Simulation summary

amorphous InGaZnO₄ quenched at 270 K/ps, O atom (neighbours Zn at 1.84 Å (which has 3 O), Zn at 1.94 Å (5 O), In at 2.03 Å (6 O)), melt-quench model no. 3, without defects, 1 eV smearing, energy calibration from the experimental ZnO peak position | LAK with a full core hole on r²SCAN geometries (remark: such values missed their lab check; a learned potential made the glass) | onset energy of the oxygen K-edge NEXAFS spectrum at the 0.25 Mb level 531.32 eV | intensity-weighted mean energy of the O K-edge absorption (528–548 eV) 538.54 eV | O K-edge XAS peak position (1st of 3 peaks) 533.6 eV | photon energy of O K-edge absorption peak 2 of 3 537.7 eV | photon energy at the 3rd of 3 O K-edge absorption maxima 541.0 eV